DFT (PBEsol) run on triclinic LiZrP8 [P-1, #2] finished: mass density = 3.07 g cm⁻³, total DOS at the Fermi energy = 0.17 per eV per atom
hybrid DFT (HSE06) run on tetragonal CsAuCl3 perovskite finished: calculated bandgap energy = 0.96 eV
r²SCAN+rVV10 run on cubic RbMgSbCl6 [F-43m, #216] finished: ¹²¹Sb quadrupole coupling constant = 0.00 mm/s
DFT (r2SCAN) run on monoclinic Cs3GaWO6 [P2/m, #10] (remark: without LO-TO splitting) finished: ω_max(Γ) = 947 cm⁻¹
r²SCAN+rVV10 run on monoclinic CsZr2Se4 [P21/m, #11] finished: formation energy per atom = -1.66 eV/atom
r²SCAN+rVV10 run on trigonal Ge2TeI2 [P-3m1, #164] finished: mass density = 5.50 g cm⁻³, ΔE vs. competing phases = 35 meV atom⁻¹, cohesive energy = 2.88 eV/atom
DFT (r2SCAN) run on RbIBrCl [Cm] finished: high-frequency relative permittivity = 3.66
DFT (r2SCAN) run on rhombohedral PbPo6Te2 [R-3, #148] finished: width of the photon-energy interval showing hyperbolic behaviour = 0.00 eV, CIE 1976 a,b chroma = 0.00, L* value = 97, color coordinate a* = 0.00, yellowness (b*) = 0.00, minimum ħω_p over polarizations = 6.38 eV
DFT (r2SCAN) run on tetragonal ZrO(C4O4) [P4/m, #83] (remark: without LO-TO splitting) finished: ω_max(Γ) = 1872 cm⁻¹
r²SCAN+rVV10 run on Li2SiO3 [Cmc21] finished: static ε_r = 6.0; vs experiment: static permittivity 6.7 (1 kHz to 10 MHz)
DFT (r2SCAN) run on C11b Hf2Cu finished: room-temperature resistivity = 30.7 micro-ohm cm
DFT (PBEsol) run on orthorhombic NaTi2N3 [Imm2, #44] finished: volume per atom = 11.0 Å³/atom
BEEF-vdW run on hexagonal Ba2AgPS [P63/mmc, #194] finished: formation energy per atom = -1.35 eV/atom
DFT (r2SCAN) run on tetragonal Nd2TiO2N2 [P4/nmm, #129], no spin finished: mass density = 6.58 g cm⁻³
a learned potential, Reuss's bound at 300 K, on a structure that the potential relaxed and DFT didn't run on cubic Li4Pd7Ge6 [Im-3m, #229] finished: bulk modulus in the Reuss approximation at room temperature computed with a machine-learned force field = 106.1 GPa
r²SCAN, of the electrons alone, at long wavelengths run on triclinic BaSb2Se2S2 [P-1, #2] finished: refractive index = 2.821, birefringence = 0.709